Q: What does CCSD(T)//ωB97X-D3(BJ) give for the loss of O⁻ from WO₂H₂ on gas-phase electron attachment to leave neutral W(O)H₂ (remark: not checked against measurements; some of this molecule's thresholds have a large triples correction)?
A: The thermochemical threshold energy at 0 K is 6.13 eV.

Task: estimate the r²SCAN+rVV10 result for a rutile cell of 8 TiO₂ formula units with substitution of 2 In for Ti and 2 F for O (lowest arrangement found, stress-free, space group Amm2) (remark: not checked against measurements).
Answer: effective coordination number of In 6, largest displacement of In from its ideal site 0.07 Å, largest displacement of F from its ideal site 0.00 Å and largest displacement of O from its ideal site 0.16 Å

Q: What does DFT-HSE06 give for wurtzite Al₀.₇₅Sc₀.₂₅N doped with Hf (18.8% of cation sites), charge-compensated by cation vacancies (6.25% of cation sites) (zero stress, one Al₂₄Sc₁₂Hf₉N₄₈ special quasirandom structure (SQS)) (remark: not checked against measurements)?
A: The lattice constant a is 3.431 Å and the lattice constant c is 4.612 Å.

Task: estimate the DD-PBE0 on r²SCAN geometries result for a single Cu interstitial in a-C:H with 36% H content (charge: 0, configurational average over supercells) (remark: not checked against measurements; the glass is a bond-switching model).
Answer: barrier to migrate 10 Å from its lowest site 1.60 eV

Q: What does DFT-r2SCAN give for hexagonal SiC (4H, P6₃mc) with 1.0×10²¹ P atoms/cm³ occupying 2.08% of the Si positions (periodic supercell, dopant charge state q = 0, k site next to 4 C, undoped r2SCAN cell parameters, site point group 3m, SOC not included) (remark: not checked against measurements; another form is close in energy, and other methods may prefer it)?
A: The Fermi level above the conduction band edge (undoped host with as many electrons in rigid bands) is 0.331 eV and the density of states at the Fermi level (undoped host with as many electrons in rigid bands) is 6.6e+21 per eV per cm³.

Task: estimate the LAK on r²SCAN geometries result for a Zn atom (bonded to 4 O; 3.43 Å from the defect) at interstitial H (charge -1; as H on metal; nearest metals In at 1.8 Å, Ga at 2.4 Å, In at 2.6 Å, In at 3.2 Å and Zn at 3.4 Å) in amorphous phase of In-Ga-Zn-O with 2:1:1 cation stoichiometry (remark: such values missed their lab check; a learned potential made the glass; usually not the lowest form at this charge; includes a lasting rearrangement of the glass).
Answer: quadrupole coupling C_Q of ⁶⁷Zn 27.2 MHz

Task: estimate the detailed balance with unit sticking on rev-vdW-DF2 result for Al(CH3CH(CH2)CH3)I2 adsorbed on Al-terminated γ-TiAl(110) (remark: this method missed its lab check on binding energies; some starts fell apart, so it may be short-lived).
Answer: log10 of the desorption rate constant in s⁻¹ (200 °C) -2.2, log10 of the desorption rate constant in s⁻¹ (300 °C) 1.3 and log10 of the desorption rate constant in s⁻¹ (400 °C) 3.8

Task: estimate the r²SCAN+rVV10//rev-vdW-DF2 result for dissociation of adsorbed AlClF into AlCl* and F* on Al-terminated Al₃Ta(110) (remark: the same calculation in rev-vdW-DF2 missed its lab check; the top lies below the separated reactants or products).
Answer: activation barrier from the adsorbed reactant 0.75 eV